DFT results

crystal & space group & system & functional & remark & result \\
\hline
an extra Au atom in hydrogenated amorphous silicon carbonitride (SiCN:H) with 39% H & - & charge +3, mean over cells' lowest sites & DFT (r2SCAN) & this method missed its lab check; the glass is a bond-switching model; charge or spin leaves the guest in some cells & shortest interatomic distance from Au 2.05 Å \\
W & Im-3m, cubic & gold replacing tungsten at the pure edge (1/2)⟨111⟩ dislocation, Burgers vector b = 1/2⟨111⟩, ξ = ⟨112⟩, glide on (110), linear defect density of 1 per 7.7 Å & DFT-PBEsol & - & shortest interatomic distance to Au at the core 2.70 Å; q_Löwdin(Au) at the dislocation core 0.57 e; distance r from the core center, most stable site 1.8 Å; excess Voronoi volume of its most stable site in the clean dislocation core 16.7 % \\